Computed values

tetragonal VZnAlGa (I-4m2) (3 + 3 superlattice) was studied in r²SCAN, where its calculated E_gap equals 0.00 eV.
LiHg2InSe2S2 (P-4) (2 + 2 superlattice) was studied in PBEsol, where its average volume per atom equals 25.6 Å³ per atom.
Within r²SCAN, ZrNbCN (Pmma) is found to have an a-axis length of 5.426 Å, a unit-cell parameter b of 3.132 Å, a unit-cell parameter c of 5.491 Å, a ρ_calc of 7.479 g/cm^3, a nearest-neighbor distance averaged over all atoms of 2.250 Å and a mean nearest-neighbour (NN) distance of niobium for a coordination number of 6 of 2.269 Å.
Within r²SCAN, AgCuGa2Se2Te2 (C2) is found to have an average volume per atom of 26.1 Å³ per atom.